Simulation summary

We ran r²SCAN on MnRh5S (P4/mmm) and found that its formation energy from the elements is -0.24 eV atom⁻¹.
When Zr2CuAl3 (P6/mmm) is calculated with r²SCAN, the formation energy from the elements is -0.50 eV atom⁻¹.
We ran r²SCAN on Ho7Rh3 (P6_3mc) and found that its formation energy from the elements is -0.68 eV atom⁻¹.
We ran r²SCAN on Hf6AlN (R-3) and found that its formation energy from the elements is -0.56 eV atom⁻¹.
We ran r²SCAN on Ca2AgAl (P21/m) and found that its formation energy from the elements is -0.24 eV atom⁻¹.
We ran r²SCAN+rVV10 on CaEu2AsBr3 (P4/mmm) and found that its formation energy from the elements is -2.03 eV atom⁻¹.
We ran r²SCAN on Hf2FeGe2 (C2/m) and found that its formation energy from the elements is -0.57 eV atom⁻¹.
When ordered LaSb0.8P0.2 (I4/mmm) is calculated with r²SCAN+rVV10, the formation energy from the elements is -1.54 eV atom⁻¹.
When TlCdFe2I8 (P1) is calculated with r²SCAN+U+rVV10, the formation energy from the elements is -0.42 eV atom⁻¹.
We ran r²SCAN+rVV10 on NaNpTeSe (R3m) and found that its formation energy from the elements is -1.52 eV atom⁻¹.
When SrCrZr2N4 (Cmcm) is calculated with r²SCAN, the formation energy from the elements is -1.44 eV atom⁻¹.
We ran r²SCAN+U on Li6NiCo(CO3)2(PO4)2 (Pm) and found that its formation energy from the elements is -2.17 eV atom⁻¹.
When Mo2Ir5Pt (Amm2) is calculated with r²SCAN, the formation energy from the elements is -0.31 eV atom⁻¹.
We ran r²SCAN on BiGaO3 (P2_1/c) and found that its formation energy from the elements is -1.64 eV atom⁻¹.
We ran r²SCAN+rVV10 on C20H12Cl4N2 (P2_1/c) and found that its formation energy from the elements is 0.02 eV atom⁻¹.
We ran r²SCAN on Ba5Ag4Zn (P4/mmm) and found that its formation energy from the elements is -0.21 eV atom⁻¹.
We ran r²SCAN+rVV10 on UH2I2 (P-3m1) and found that its formation energy from the elements is -0.81 eV atom⁻¹.
We ran r²SCAN on ZnCr5Se8 (F-43m) and found that its formation energy from the elements is -0.82 eV atom⁻¹.
When BaPtIn3 (P4/nmm) is calculated with r²SCAN, the formation energy from the elements is -0.70 eV atom⁻¹.
We ran r²SCAN on MoFeSn (F-43m) and found that its formation energy from the elements is 0.23 eV atom⁻¹.
We ran r²SCAN on CaNi6Cu6 (Immm) and found that its formation energy from the elements is -0.01 eV atom⁻¹.
We ran r²SCAN on VW2Ru9 (P4/mmm) and found that its formation energy from the elements is -0.04 eV atom⁻¹.
When PbFe2O(BO3)2 (R32) is calculated with r²SCAN+U, the formation energy from the elements is -2.01 eV atom⁻¹.
When ZrSb(PO4)3 (R3c) is calculated with r²SCAN, the formation energy from the elements is -2.48 eV atom⁻¹.